| formula | symmetry | method | remark | magnetic moment [μB/atom] |
|---|---|---|---|---|
| Li4Fe3VO8 | R-3m | r2SCAN+U | - | 0.81 |
| NiTeI | P4$_2$/mmc | r2SCAN | the magnetic order is undecided | 0.00 |